DFT results

hybrid DFT (HSE06) run on F added to a regular Si-Si bond near the interface of SiO₂ on unstrained Si₀.₂₅Ge₀.₇₅(001), 0.7 Å into the Si0.25Ge0.75 from interface 2 (remark: one site in one model; the passivant doesn't stay bonded at the defect; the defect moves or rebonds away from this site; not checked against measurements) finished: F trapping energy relative to the F interstitial 8.6 Å into Si₀.₂₅Ge₀.₇₅ (positive = bound), E_F at the gap center of Si₀.₂₅Ge₀.₇₅ = 1.36 eV, E_b (positive = bound) vs. F_i at 8.6 Å depth in Si₀.₂₅Ge₀.₇₅, E_F = E_CBM of Si₀.₂₅Ge₀.₇₅ = 1.36 eV